With RPBE, we obtain for N at a vacancy of Ru near Ru on Al's site in Ru2Al3 (I4/mmm) (replacing one 2a Al atom) (remark: not checked against measurements) a formation energy relative to that of off-center N on Al's site, at the 2a Al site of -0.26 eV.